Nb$_3$V$_8$Sb (#156) by DFT (r2SCAN) → net moment 0.00 μB/atom
Cu2Zn8Al (C2/m) by DFT (r2SCAN) → unscreened plasma energy of free electrons 8.61 eV, least unscreened plasma energy over polarisations 6.67 eV, lowest plasmon 12.49 eV, plasmonic quality −ε1/ε2 at 633 nm 1.9, sunlight absorbed by an opaque piece 15 %, daylight through a 10 nm film 19 %
AcNpPO$_2$ (#63) by DFT (r2SCAN) → mean Bader charge (Ac) 2.21 e, mean Bader charge (Np) 1.98 e, mean Bader charge (P) -1.58 e, mean Bader charge (O) -1.30 e
Ti$_5$Al$_2$C$_3$ (#166) by DFT (r2SCAN) → interband ε2 (3 eV) 16, interband ε2 (5 eV) 11